Simulation summary

## In<sub>2</sub>Bi<sub>2</sub>Se<sub>5</sub> [P-3m1]
r2SCAN+D4 results
remark: doubtful: it includes the strain energy of another functional's geometry
enthalpy of formation: -0.48 eV atom⁻¹

## Na2TlPSe4 [I-42m]
BEEF-vdW results
enthalpy of formation: -0.63 eV atom⁻¹

## BeCd<sub>2</sub>Se<sub>3</sub> [P3m1]
DFT-PBEsol results
enthalpy of formation: -0.54 eV atom⁻¹

## LiYAuTl [F-43m]
PET-OMat-S (machine-learned potential) results
enthalpy of formation: -0.53 eV atom⁻¹

## CdZn2SeTe2 [I-4m2]
DFT-PBEsol results
enthalpy of formation: -0.44 eV atom⁻¹

## Ti2CAs [P63/mmc]
DFT-r2SCAN results
enthalpy of formation: -1.05 eV atom⁻¹

## RuCu<sub>3</sub>Al<sub>4</sub> [Cmmm]
MACE-MPA-0 (machine-learned potential) results
enthalpy of formation: -0.38 eV atom⁻¹

## PbP<sub>2</sub>Te<sub>4</sub> [R-3m]
LAK results
remark: doubtful: it includes the strain energy of another functional's geometry
enthalpy of formation: 0.23 eV atom⁻¹

## Mg2Ge2P3As [C2]
vdW-DF3-opt1 results
remark: doubtful: it includes the strain energy of another functional's geometry
enthalpy of formation: -0.31 eV atom⁻¹

## Ti<sub>2</sub>V<sub>3</sub>Fe [R-3m]
PET-OMat-S (machine-learned potential) results
enthalpy of formation: -0.15 eV atom⁻¹

## AuSr6N [C2/m]
DFT-HSE06 results
enthalpy of formation: -0.33 eV atom⁻¹

## Nb2PtCu [I4/mmm]
DFT-r2SCAN results
enthalpy of formation: -0.31 eV atom⁻¹

## MgHg2Zn2Se5 [I-4m2]
DFT-PBEsol results
enthalpy of formation: -0.57 eV atom⁻¹

## Cd<sub>4</sub>Te<sub>3</sub>S [P-43m]
PET-OMAD-S (machine-learned potential) results
enthalpy of formation: -0.42 eV atom⁻¹

## Au<sub>2</sub>InSn<sub>2</sub>Sb [P-4m2]
SOGGA results
enthalpy of formation: -0.13 eV atom⁻¹

## SrCaHf2O6 [Imm2]
MS0 results
enthalpy of formation: -3.58 eV atom⁻¹

## HfTi<sub>3</sub>Si<sub>2</sub> [P-3m1]
DFT-r2SCAN results
enthalpy of formation: -0.62 eV atom⁻¹

## Mg<sub>3</sub>Hf<sub>3</sub>Cu<sub>3</sub>Zn<sub>2</sub>In [Imm2]
DFT-PBEsol results
enthalpy of formation: -0.12 eV atom⁻¹

## Ta<sub>2</sub>Mo<sub>4</sub>C<sub>3</sub>N<sub>3</sub> [P3m1]
MACE-MPA-0 (machine-learned potential) results
enthalpy of formation: -0.35 eV atom⁻¹

## TaGe [I4<sub>1</sub>md]
SevenNet-l3i5 (machine-learned potential) results
remark: doubtful: it relaxed to a cell whose proportions differ from the given one's by over 8%
enthalpy of formation: -0.19 eV atom⁻¹

## ZnInAlS<sub>4</sub> [I-4]
PET-OMat-S (machine-learned potential) results
enthalpy of formation: -0.84 eV atom⁻¹

## Ti2TaZn [P4/mmm]
OFR2 results
remark: doubtful: it includes the strain energy of another functional's geometry
enthalpy of formation: -0.07 eV atom⁻¹

## Na<sub>4</sub>Au<sub>2</sub>PBi [Amm2]
DFT-PBEsol results
enthalpy of formation: -0.39 eV atom⁻¹

## SnZnS2 [C2]
TM results
enthalpy of formation: -0.54 eV atom⁻¹